According to CCSD(T)//ωB97X-D3(BJ), the gas-phase dissociative ionization e⁻ + TaF2(OH) → TaF(OH)⁺ + F + 2 e⁻ (remark: not checked against measurements) has a thermodynamic threshold (T = 0 K) of 14.05 eV.
At the ωB97M-V//ωB97X-D3(BJ) level, the gas-phase ion-pair formation e⁻ + Hf(OMe)2 → Hf(OMe)⁺ + OCH3⁻ + e⁻ (remark: not checked against measurements) shows a thermodynamic threshold (T = 0 K) of 9.77 eV.